4H-carborundum, Ge(C) center, 4H polytype, hexagonal (h) C site, charge +1, 1 unpaired electron, no free-carrier scattering, averaged over directions by HSE06 (partly with r2SCAN force constants) + T-matrix and Boltzmann transport (remark: the same calculation in r2SCAN missed its lab check on dopants that give free carriers; the defect's scattering is probably a little low; leaves out scattering by the defect's spin or reorientation; rough, as its electronic state depends on the k-points; the force constants are rough) -> κ_lat(300 K) at a defect concentration of 1×10¹⁷ cm⁻³ 466 W/(m K), phonon heat conductivity for 1 × 10¹⁸ defects per cubic centimetre at 300 K 427 W/(m K), κL at 300 K with 1 × 10¹⁹ defects/cm³ 306 W/(m K), lattice thermal conductivity (LTC) with 1 × 10^20 defects/cm^3 at T = 300 K 144 W/(m K)